NaFeZr2F11 (C2/m); r²SCAN+U; mean spins with what they induce (Fe): 4 μB
Ag2TiF7 (No. 15); r2SCAN; mean spins with what they induce (Ag): 0.50 μB
Ti2VZn (No. 123); r2SCAN (remark: With all its spins parallel, the crystal lies 65 meV per spin above this order in r2SCAN, which is far less than in the model. So its spins don't follow the model, and none of these values can be relied on); mean spins with what they induce (V): 2.37 μB
Ca4Ag3F12 (No. 204); r2SCAN; mean spins with what they induce (Ag): 0.33 μB
Ca2Mn(PO4)2·2H2O (No. 2); r²SCAN+U; mean spins with what they induce (Mn): 5 μB
Nb5VSn2 (No. 115); r2SCAN; mean spins with what they induce (V): 2 μB
V3Mn3Si2 (No. 155); r2SCAN; mean spins with what they induce (V): 0.82 μB; mean spins with what they induce (Mn): 1.67 μB
AlTi2O5 (No. 63); r²SCAN+U; mean spins with what they induce (Ti): 0.50 μB
CaRh3Cu2 (No. 191); r2SCAN; mean spins with what they induce (Rh): 0.47 μB
YMnFeO5 (No. 55); r2SCAN; mean spins with what they induce (Mn): 2.83 μB; mean spins with what they induce (Fe): 4.82 μB
LaFeAl3 (No. 221); r2SCAN; mean spins with what they induce (Fe): 0.73 μB
VNi2Pt2 (No. 12); r2SCAN; mean spins with what they induce (V): 0.78 μB